DFT results

Crystal; Symmetry; Case; Method; Remark; Defect formation energy [eV]
In₃GaAl₂P₆; Cm, #8; neutral vacancy on the aluminum sublattice (site 1 of 2), relative to the pure elements, supercell of 36 atoms; LDA; doubtful: it includes the strain energy of another functional's geometry; 4.17
YFePdSi₂; I-4m2, #119; neutral interstitial iron, relative to the pure elements, supercell of 25 atoms; PBEsol; -; 2.39
TiPtS₂Se₂; Pm, #6; neutral lithium interstitial defect, relative to the pure elements, supercell of 24 atoms; rVV10; -; -1.47
BaAu₂O₂; I4₁/amd, #141; neutral hydrogen interstitial defect, relative to the pure elements, supercell of 30 atoms; LDA; doubtful: it includes the strain energy of another functional's geometry; 0.05
Cu₂InAlO₄; C2/m, #12; neutral vacancy on the copper sublattice (site 1 of 3), relative to the pure elements, supercell of 32 atoms; r2SCAN+rVV10; doubtful: it includes the strain energy of another functional's geometry; 1.33
Ti₄CoAg; P4/mmm, #123; neutral vacancy on the silver sublattice, relative to the pure elements, supercell of 24 atoms; PBEsol; -; 1.66
Pt₃CuAl₂; P4/mmm, #123; neutral vacancy on the copper sublattice, relative to the pure elements, supercell of 24 atoms; r2SCAN+SOC; -; 0.87
Pd₆Cu₅Ge; Immm, #71; neutral palladium on the copper site (next to 6 Cu and 8 Pd), relative to the pure elements, supercell of 24 atoms; PBEsol; -; 0.40
In₄GaBAs₆; P1, #1; neutral vacancy on the arsenic sublattice (site 5 of 6), relative to the pure elements, supercell of 36 atoms; HSE06; doubtful: it includes the strain energy of another functional's geometry; 1.90
Pd₂CuIn₄; R-3m, #166; neutral copper on the palladium site, relative to the pure elements, supercell of 28 atoms; PET-OMAD-S (machine-learned potential); -; 0.97
TiNbZn₂; P4/mmm, #123; neutral carbon interstitial defect, relative to the pure elements, supercell of 32 atoms; TM; doubtful: it includes the strain energy of another functional's geometry; -0.20
V₂Ti₂MoC₅; R3m, #160; neutral titanium on the vanadium site (site 2 of 2), relative to the pure elements, supercell of 40 atoms; PBEsol; -; -0.82
SrNb₇O₉; P4/mmm, #123; neutral vacancy on the niobium sublattice (site 1 of 3), relative to the pure elements, supercell of 34 atoms; optB88-vdW; doubtful: it includes the strain energy of another functional's geometry; 1.40
Al₈PAs₇; R3, #146; neutral vacancy on the aluminum sublattice (site 2 of 4), relative to the pure elements, supercell of 64 atoms; r2SCAN+D3(BJ); doubtful: it includes the strain energy of another functional's geometry; 3.48
molybdenum(VI) oxide; Pnna, #52; neutral lithium interstitial defect, in the molybdenum-rich limit, using a cell of 32 atoms; r2SCAN; -; -2.51
Cd₃ZnSSe₃; Pm, #6; neutral zinc on the cadmium site (site 3 of 3), relative to the pure elements, supercell of 32 atoms; LDA; doubtful: it includes the strain energy of another functional's geometry; 0.10
V₂W; P6₃/mmc, #194; neutral vacancy on the vanadium sublattice (site 2 of 2), in the vanadium-rich limit, using a cell of 36 atoms; PET-MAD-S 1.6 (machine-learned potential); -; 2.18
Ta2NbSb; P42/mmc; neutral Nb vacancy, 32-atom cell, from the pure elements; PBEsol; -; 2.83
Hf₂AlN MAX phase; -; neutral aluminum on the hafnium site, relative to the pure elements, supercell of 32 atoms; r2SCAN; -; 2.23
Hf₂AsP; R3m, #160; neutral carbon interstitial defect, relative to the pure elements, supercell of 52 atoms; r2SCAN+SOC; doubtful: it includes the strain energy of another functional's geometry; 2.87
Sr2CaPt4Ga3; P-4m2; neutral Sr vacancy, 30-atom cell, from the pure elements; PET-OMat-S (machine-learned potential); -; 2.52
Cs₂NaCrF₆; Fm-3m, #225; neutral vacancy on the cesium sublattice, relative to the pure elements, supercell of 40 atoms; r2SCAN+rVV10; -; 5.29
SrCu₃O₄; P4/mmm, #123; neutral copper on the strontium site, relative to the pure elements, supercell of 32 atoms; r2SCAN; doubtful: the cells may be in different spin or electronic states, so their differences needn't come from the stated change; 6.03
RbNaCuAs; P2₁/m, #11; neutral copper on the arsenic site, relative to the pure elements, supercell of 32 atoms; HSE06; doubtful: it includes the strain energy of another functional's geometry; 3.81
IrRh₃; Pmmm, #47; neutral vacancy on the iridium sublattice, in the iridium-rich limit, using a cell of 32 atoms; r2SCAN; -; 1.78
Ta₂WMoSe₈; P1, #1; neutral vacancy on the tantalum sublattice (site 1 of 2), relative to the pure elements, supercell of 24 atoms; MACE-MPA-0 (machine-learned potential); doubtful: it includes the strain energy of another functional's geometry; 4.00
Si₅GeSn₄; Imm2, #44; neutral tin on the silicon site (site 5 of 5), relative to the pure elements, supercell of 30 atoms; r2SCAN; -; -0.04
Ti6C2NO3; C2/m; neutral Ti vacancy (site 2 of 2), 36-atom cell, from the pure elements; HSE06; doubtful: it includes the strain energy of another functional's geometry; 2.29
BaCuCrTe₃; P2₁/m, #11; neutral interstitial tellurium, relative to the pure elements, supercell of 24 atoms; r2SCAN+rVV10; doubtful: it includes the strain energy of another functional's geometry; 0.61
Sr₃Al₁₁; Immm, #71; neutral vacancy on the aluminum sublattice (6-fold site), in the aluminum-rich limit, using a cell of 42 atoms; r2SCAN; -; 0.84
Rb4MnBr6; R-3c; neutral Rb vacancy (8-fold site), 44-atom cell, from the pure elements; r2SCAN+rVV10; -; 4.55
IrInO₄; I4₁md, #109; neutral vacancy on the iridium sublattice, relative to the pure elements, supercell of 24 atoms; TM; doubtful: it includes the strain energy of another functional's geometry; 5.69